- bare Ru(0001), surface Ru atom (bonded to 9 Ru, and to O of the adsorbate; 0.1 Å above the adsorbate-free surface's top heavy atom; one of 3 alike) beside intact adsorbed Hf(OtBu)4, coverage 0.63 per nm²: r2SCAN on r2SCAN+rVV10 geometries Bader atomic charge q(Ru) in the electronic ground state 0.15 e, Bader atomic charge q(Ru) in the core-hole final state, hole charge counted -0.14 e, range of initial-state Ru 3d5/2 core-level shifts among like atoms (max − min) 0.06 eV